Compound, Space group, System, Method, Remark, Result, experimental value
monoclinic InAl3P2As2, Pm, +1.6% biaxial strain in the (001) plane, DFT-LDA, -, hole effective mass (harmonic mean over directions) 0.183 m0, -
rhombohedral B2NAs, R3m, -, GFN1-xTB (tight binding), -, average volume per atom 9.7 A^3/atom, -
orthorhombic indium orthoniobate, Cmmm, on the lattice of BiNbO4, GGA-PBE, -, hole effective mass (harmonic mean over directions) 2.384 m0, -
monoclinic InGaAlN3, Cm, -1.5% biaxial strain in the (001) plane, GGA-PBEsol, -, unit-cell parameter a 11.88 Å; b-axis lattice constant 3.211 Å; unit-cell edge length c 7.856 Å; mass per unit volume 5.803 g/cm^3; average nearest-neighbor distance 1.939 Å; smallest first-neighbour distance of gallium 1.894 Å, -
orthorhombic Ge5Sn7, Pmm2, -, GFN1-xTB (tight binding), without LO-TO splitting, top zone-centre optical mode 231 cm⁻¹, -
orthorhombic ordered Si0.5Ge0.5, Pmma, +1.2% uniaxial strain along [001], PET-MAD-S 1.6 (machine-learned potential), -, average volume per atom 21.5 A^3/atom, -
orthorhombic Fe2PtNi5, Pmmm, -1.2% biaxial strain in the (100) plane, GGA-PBEsol, -, average volume per atom 11.2 A^3/atom, -
monoclinic ordered Sc2Se1.5Te1.5, P2/m, -, DFT-LDA, -, average volume per atom 25.4 A^3/atom, -
monoclinic ordered Ta1.6Nb0.4Si, C2/m, -, GGA-PBEsol, -, ΔH_f -0.03 eV/atom, -
tetragonal GeZnO2, P4mm, -, rVV10, -, ΔH_f -1.14 eV/atom, -
IrO2, P42/mnm, -, r²SCAN, -, density of electronic states g(E) within roughly 0.2 eV on either side of the Fermi level 0.491 states/eV per atom; energy difference ΔE with respect to the Pa-3 phase -79.44 meV/atom, -
tetragonal CdPbSe2, P4mm, at 4 GPa, GGA-PBEsol, -, density of electronic states g(E) within roughly 0.2 eV on either side of the Fermi level 0.213 states/eV per atom; mean carrier speed at the Fermi energy 4.242 10⁵ m/s, -
trigonal ordered Mg0.5Cd0.5Se, P3m1, -, DFT-LDA, -, stiffness matrix element C33 80.96 GPa; stiffness matrix element C44 13.20 GPa, -
orthorhombic Hf2ZrNbO8, Pmm2, -0.8% biaxial strain in the (001) plane, PET-OMat-S (machine-learned potential), -, energy difference ΔE with respect to the unstrained lattice 2.421 meV/atom; average of the two in-plane principal stresses (tension taken as positive) -4.367 GPa, -
orthorhombic boron monoarsenide, Fmm2, -, rev-vdW-DF2, -, mass per unit volume 3.736 g/cm^3; average nearest-neighbor distance 1.957 Å; unit-cell parameter a 3.396 Å; unit-cell edge length c 5.865 Å; average nearest-neighbor distance at the 3-coordinate As site 1.958 Å, "BAs (zincblende, F-43m): density = 5.22 g/cm³ (300 K)"
orthorhombic ordered W0.75Mo0.25Se2, Imm2, +0.5% biaxial strain in the (001) plane, PBE+D3(BJ), -, unit-cell parameter a 3.297 Å; b-axis lattice constant 25.67 Å; unit-cell edge length c 5.675 Å; mass per unit volume 8.847 g/cm^3; average nearest-neighbor distance 2.533 Å; smallest first-neighbour distance of tungsten 2.529 Å, -
trigonal MgGe2ZrO5, P3m1, +1.5% biaxial strain in the (0001) plane, HSE06@PBE, -, computed direct band gap 2.634 eV, -
rhombohedral HfZrCSe, R3m, +2.4% biaxial strain in the (0001) plane, GGA-PBEsol, -, energy difference ΔE with respect to the unstrained lattice 17.08 meV/atom; average of the two in-plane principal stresses (tension taken as positive) 7.080 GPa, -
tetragonal ReMoS6, P4/mmm, at 4 GPa, GGA-PBEsol, -, unit-cell parameter a 4.558 Å; unit-cell edge length c 9.114 Å; mass per unit volume 4.161 g/cm^3; average nearest-neighbor distance 2.277 Å; average nearest-neighbor distance at the 6-coordinate Re site 2.277 Å, -
rhombohedral Al2PBi, R3m, -, DFT-LDA, -, mass per unit volume 4.842 g/cm^3; average nearest-neighbor distance 2.455 Å; unit-cell parameter a 4.132 Å; unit-cell edge length c 20.45 Å; average nearest-neighbor distance at the 4-coordinate P site 2.444 Å, -
hexagonal ReWS4, P-6m2, on the lattice of TaWS4, GGA-PBE, -, density of electronic states g(E) within roughly 0.2 eV on either side of the Fermi level 0.480 states/eV per atom; spin polarization ratio near the Fermi energy 17.89 %; largest atomic spin magnetic moment 0.415 Bohr magnetons, -
D022 NbAl3, I4/mmm, -, GGA-PBE, doubtful, ρ × λ parallel to the c axis 62.10 10⁻¹⁶ Ω m², -
hexagonal zinc germanium dinitride, P-6m2, -, PBE+D3(BJ), -, lowest Γ-point phonon frequency excluding acoustic modes (imaginary reported as negative) -222.5 cm⁻¹, -
monoclinic InGaAlP3, Cm, +1% uniaxial strain along [010], PBE+D3, -, computed band gap 1.57 eV, -
trigonal Mg2Cd4S3Se3, P3m1, at 4 GPa, HSE06@PBE, -, computed direct band gap 2.006 eV, -
In3AlGa2Se6, -, "sheet, +2.4% biaxial strain in its plane", GGA-PBEsol, doubtful, ionization potential (IP) 5.99 eV, -
monoclinic Y2SiGeO7, Cm, -1% uniaxial strain along [010], MACE-MPA-0 (machine-learned potential), -, energy difference ΔE with respect to the unstrained lattice 0.372 meV/atom; uniaxial stress σ (positive in tension) -0.840 GPa, -
cubic CaTaFe4, F-43m, -, MACE-MPA-0 (machine-learned potential), -, ΔH_f 0.14 eV/atom, -
orthorhombic TiMoSi2, Pmm2, -, SevenNet-l3i5 (machine-learned potential), doubtful: it relaxed to a cell whose proportions differ from the given one's by over 8%, average volume per atom 14.7 A^3/atom, -
orthorhombic TiGeO4, Cmmm, -, GGA-PBE, -, bulk modulus 204 GPa, -
CdNiFe4O8, R3m, -, PBE+U, -, unit-cell parameter a 6.121 Å; unit-cell edge length c 14.95 Å, -
rhombohedral Al7Te10, R32, -, HSE06@PBE, -, computed direct band gap 2.248 eV, -